Simulation summary

reaction SiHCl3* → SiHCl2* + Cl* on Ni-terminated δ-Ni2Si(100) (axes b < a < c) precovered with 5.7 Cl per nm², lateral cell area: 1.05 nm²
functional: harmonic transition-state theory on rev-vdW-DF2
remark: this method missed its lab check on clean surfaces' barriers; the layer rearranges into a higher form than its reference, and a lower one may exist; the barrier may be too high, as the path starts above the reactants' lowest state
300 °C reverse rate constant per site at unit coverages, log10(k/s⁻¹): 1.8

Ga₂O₃ (amorphous), O atom (bonded to 3 Ga at 1.82 to 2.00 Å) (the 3rd highest in coupling of 3 such), defect-free quenched configuration #8
functional: HSE06 on r2SCAN geometries
remark: such values missed their lab check; a learned potential made the glass
¹⁷O NMR quadrupolar coupling parameter C_Q: 4.80 MHz

N on O's site in amorphous Ga-Zn oxide (Ga:Zn = 1:2), charge +1, as N bonded to an O, with O bonded to Zn at 1.98 Å, Zn at 2.02 Å, Zn at 2.18 Å, and N bonded to Ga at 1.86 Å, Zn at 1.96 Å, Zn at 1.96 Å
functional: r2SCAN meta-GGA
remark: a learned potential made the glass
O–N distance: 1.562 Å
ω_max of the defect (harmonic, host fixed): 800 cm^-1
Bader charge on that O atom: -0.91 e
Bader charge on that N atom: -0.95 e

thermal ALD of NiSi with a Ni(CO)₄ half-cycle followed by a Si₃H₈ half-cycle on Ni/Si-terminated NiSi(010), axis setting b < a < c, doses: 10 Pa for 2 s then 100 Pa for 10 s, with 5 s purges
functional: a mean-field microkinetic model on optB88-vdW//rev-vdW-DF2 (worse than guessing on published processes)
remark: this model missed its lab check; growth from the precursor alone may be false; the model has no sink for the precursor's carbon, so any that stays limits growth; saturation is unsure, as dense layers rebuild the surface; unlimited, CVD-like growth from an endless supply of gas, off the film's composition, with solid C favoured; not yet steady
net per-cycle Ni growth at 200 °C: 110 atoms/nm²
net per-cycle Si growth at 200 °C: 220 atoms/nm²
net per-cycle Ni growth at 400 °C: 15000 atoms/nm²
net per-cycle Si growth at 400 °C: 29000 atoms/nm²

amorphous In-Ga-Zn oxide (In:Ga:Zn = 2:3:1), Ga atom (bonded to 4 O; 1.68 Å from the defect) at an O vacancy (charge +2; the missing O was bonded to 2 Ga and 1 Zn; nearest metals Ga at 1.7 Å, Ga at 2.3 Å, Zn at 2.5 Å, Ga at 3.4 Å and Zn at 3.7 Å)
functional: LAK on r2SCAN geometries
remark: such values missed their lab check; a learned potential made the glass; includes a lasting rearrangement of the glass
gallium-71 quadrupolar coupling C_Q: 14.6 MHz

PF3 adsorbed on Si-terminated MnP-type RhSi(011) (axes b < a < c) precovered with 12.6 Si per nm², 1.58 nm² cell
functional: rev-vdW-DF2
remark: the search may have missed a lower arrangement of the layer
shortest P–Si bond length between adsorbate and surface: 2.57 Å
largest F-P bond length inside the adsorbate: 1.61 Å

GaInO₄Zn (P2/m, No. 10), vacancy–N defect pair (V_{Zn}–N_{O}), cation-ordered structure, O site coordinated by 2 Ga + 2 Zn, average distance 2.03 Å, total magnetic moment 0 μB for q = -1 and 1 μB for q = -2, metastable configuration for q = -1
functional: DD-r2SCAN
remark: one charge is never the lowest (negative U); a lower electronic state was found; such values missed their lab check
free-to-bound emission linewidth at 0 K (electron capture in charge state -1): 0.48 eV

Y diffusion in bulk hcp Ru
functional: RPBE
remark: the same calculation in r2SCAN missed its lab check
Arrhenius activation energy for diffusion, including any point-defect formation term: 4.02 eV